First-principles data

With ωB97M-V//ωB97X-D3(BJ), we obtain for gaseous GaMe2(OAc) (name: (acetato)dimethylgallium) (remark: the ion is at best metastable) a Ga 4p AO contribution to the excess-electron MO (rearranged anion) of 45 %, a Ga 4s AO contribution to the excess-electron MO (rearranged anion) of 21 %, a C 2p AO contribution to the excess-electron MO (rearranged anion) of 11 %, a H 1s AO contribution to the excess-electron MO (rearranged anion) of 6 %, an O 2p AO contribution to the excess-electron MO (rearranged anion) of 4 % and a fraction of the rearranged anion's excess-electron orbital lying outside the occupied free-atom shells of 9 %.